Calculated properties

r2SCAN gives a (110) slab of RbAgC2 (space group P4/mmm) (9.5 Å thick) a surface energy of 0.2 J/m2.
r2SCAN predicts that a (110) slab of NbMoPd4 (space group Pmmm) (4.5 Å thick) has a surface energy of 1.8 J/m2.
HSE06 predicts that the (11-20) surface of CoCuSn2 (space group P-6m2) (4.0 Å film) (remark: doubtful: it includes the strain energy of another functional's geometry) has a surface energy of 1.1 J/m2.
PBEsol gives a (110) slab of Ir4Al (space group I4/m) (8.5 Å thick) a surface energy of 3.3 J/m2.
r2SCAN gives the (010) surface of CdZn4Te5 (space group Cm) (8.7 Å film) a surface energy of 0.3 J/m2.
r2SCAN gives a (11-20) slab of FrScSe2 (space group P63/mmc) (8.0 Å thick) a surface energy of 0.3 J/m2.
HSE06 predicts that a (001) slab of VNbO4 (space group I41/a) (10.1 Å thick) (remark: doubtful: it includes the strain energy of another functional's geometry) has a surface energy of 0.2 J/m2.
r2SCAN predicts that a (0001) slab of PtPd3Bi8 (space group R-3) (3.9 Å thick) has a surface energy of 0.3 J/m2.
PBEsol gives a (100) slab of CaHfIr (space group P4/nmm) (4.5 Å thick) a surface energy of 1.1 J/m2.
SevenNet-0 (machine-learned potential) predicts that a (10-10) slab of MgGdAg (space group P-62m) (13.2 Å thick) (remark: not the ground state) has a surface energy of 0.7 J/m2.
MS0 predicts that a (110) slab of DyHg (space group Pm-3m) (5.2 Å thick) (remark: doubtful: it includes the strain energy of another functional's geometry) has a surface energy of 0.3 J/m2.
r²SCAN+rVV10 predicts that a (11-20) slab of BaFeO6I (space group P312) (5.2 Å thick) (remark: not the ground state) has a surface energy of 0.8 J/m2.
HSE06 predicts that a (001) slab of KAlS2 (space group C2/c) (10.1 Å thick) has a surface energy of 0.5 J/m2.
SevenNet-0 (machine-learned potential) predicts that a (11-20) slab of BaMgZn2Ga2 (space group P-3m1) (8.8 Å thick) has a surface energy of 0.5 J/m2.
PET-OMat-S (machine-learned potential) gives a (101) slab of BaSr2Fe2O6 (space group I4/mmm) (11.3 Å thick) (remark: not the ground state) a surface energy of 0.6 J/m2.
r2SCAN gives a (100) slab of Na2AgCl3 (space group I4/mmm) (7.8 Å thick) a surface energy of 0.4 J/m2.